amorphous SiO2 with 4.1 OH/nm², band of the skeletal bend at N bonded to two C and Hf (mixed with the skeletal bend at Hf bonded to N and three O; one mode per cell) at the reacting site after the step (O)2Hf(NEtMe)2* + H2O → (O)2Hf(NEtMe)(OH)* + HNEtMe (earlier: Hf(NEtMe)4 binds at O-H and loses NEtMe as HNEtMe, then the grafted group loses NEtMe as HNEtMe to another O-H), cell covering 1.5 square nanometres
functional: r2SCAN+rVV10
remark: not checked against measurements; one small patch, and a learned potential made the glass; the product may have lower forms
infrared intensity (per cell, field normal to the surface): 0.0 km/mol